W4Ni2C (space group Fd-3m, #227) was studied in r2SCAN, where its mean Bader charge (W) equals 0.71 e, its mean Bader charge (Ni) equals -0.51 e and its mean Bader charge (C) equals -1.82 e.

NiV3O8 (space group P1, #1) was studied in r2SCAN+U, where its mean Bader charge (Ni) equals 1.41 e, its mean Bader charge (V) equals 2.31 e and its mean Bader charge (O) equals -1.04 e.

Y2SiBr2 (space group R-3m) was studied in r2SCAN+rVV10, where its mean Bader charge (Y) equals 1.81 e, its mean Bader charge (Si) equals -2.10 e and its mean Bader charge (Br) equals -0.76 e.

TiCr6P4 (space group P-6m2, #187) was studied in r2SCAN, where its mean Bader charge (Ti) equals 1.44 e, its mean Bader charge (Cr) equals 0.70 e and its mean Bader charge (P) equals -1.41 e.

Within r2SCAN, ordered Mg2.5Zn0.5In2 (space group P4/mmm, #123) is found to have a mean Bader charge (Mg) of 1.44 e, a mean Bader charge (Zn) of -1.80 e and a mean Bader charge (In) of -1.35 e.

Within r2SCAN, PtSn (space group Pnma, #62) is found to have a mean Bader charge (Pt) of -0.89 e and a mean Bader charge (Sn) of 0.89 e.

Sn(SeO3)2 (space group R3, #146) was studied in r2SCAN+rVV10, where its mean Bader charge (Sn) equals 2.68 e, its mean Bader charge (Se) equals 2.12 e and its mean Bader charge (O) equals -1.15 e.

YCo2Al10 (space group Cmcm) was studied in r2SCAN, where its mean Bader charge (Y) equals 1.52 e, its mean Bader charge (Co) equals -3.52 e and its mean Bader charge (Al) equals 0.55 e.

Ni12Pd2Si7 (space group P-6) was studied in r2SCAN, where its mean Bader charge (Ni) equals -0.24 e, its mean Bader charge (Pd) equals -0.31 e and its mean Bader charge (Si) equals 0.51 e.

Cs3CdBr5 (space group I4/mcm, #140) was studied in r2SCAN+rVV10, where its mean Bader charge (Cs) equals 0.84 e, its mean Bader charge (Cd) equals 0.99 e and its mean Bader charge (Br) equals -0.71 e.

Li2ThSb2 (space group P-3m1) was studied in r2SCAN+rVV10, where its mean Bader charge (Li) equals 0.87 e, its mean Bader charge (Th) equals 1.86 e and its mean Bader charge (Sb) equals -1.80 e.

Sc4Pd9Al24 (space group P-1, #2) was studied in r2SCAN, where its mean Bader charge (Sc) equals 1.46 e, its mean Bader charge (Pd) equals -3.88 e and its mean Bader charge (Al) equals 1.21 e.